DFT results

With transition-state theory on optB88-vdW//r2SCAN+rVV10 (no better than guessing on published processes), we obtain for the initial uptake of tetrakis(dimethylamido)hafnium after the inhibitor butanethiol (100 Pa; a layer with a one-molecule gap in each cell wherever it stays) on Si0.5Ge0.5(100)-(2×1), with one H on each dimer atom versus amorphous HfO2 with 6.7 OH per nm² (precursor at 10 Pa) (remark: r2SCAN+rVV10 missed its lab check on sticking probabilities; first steps on ideal surfaces, not a film's selectivity; one patch of a glass that a learned potential made; this approach missed its lab check on selectivity; uptake on H-terminated SiGe may be too low; uptake on HfO2 is rough) a log10 of the uptake rate on H-terminated SiGe over that on HfO2 (150 °C) of -0.7, a log10 of the uptake rate on H-terminated SiGe over that on HfO2 (250 °C) of -1.7 and a log10 of the uptake rate on H-terminated SiGe over that on HfO2 (350 °C) of -2.0.